Computed values

Within RS-DDH, C4H3N3 [Pc, monoclinic] is found to have a theoretical band gap of 7.0 eV.